| crystal | space group | functional | result |
|---|---|---|---|
| Ca2Cu3Ga6 | P-62m | DFT (r2SCAN) | Ca 3d contribution to N(EF) in states per eV per Ca atom 0.28; Cu 3d contribution to N(EF) in states per eV per Cu atom 0.077; Ga 4s contribution to N(EF) in states per eV per Ga atom 0.047; Ga 4p contribution to N(EF) in states per eV per Ga atom 0.34 |
| Lu2Au2Sn | P42/mnm | DFT (r2SCAN) | Lu 5d contribution to N(EF) in states per eV per Lu atom 0.35; Lu 4f contribution to N(EF) in states per eV per Lu atom 0.001; Au 5d contribution to N(EF) in states per eV per Au atom 0.034; Sn 5s contribution to N(EF) in states per eV per Sn atom 0.024; Sn 5p contribution to N(EF) in states per eV per Sn atom 0.22 |